Computed values

compound	system	method	excess of spin-up over spin-down electrons on the first reactant's atoms
transition state of the gas-phase ligand exchange Co(Me-amd)2 + SiH2Cl2 → Co(Me-amd)Cl + SiH2ClN(C(CH3)(NCH3))(CH3)	quartet path, step 2 of 2; Me-amd: N,N'-dimethylacetamidinate	ωB97X-D3(BJ)	2.89
reactant complex of the gas-phase ligand exchange MoOCl3 + Al(N(CH3)2)3 → MoO(N(CH3)2)Cl2 + Al(N(CH3)2)2Cl	total electron spin 1/2	ωB97X-D3(BJ)	0.96
transition state of the gas-phase abstraction Cu(P(CH3)3)(acac) + O → Cu(P(CH2)(CH3)2)(acac) + OH	triplet path; acac: acetylacetonate	ωB97X-D3(BJ)	1.30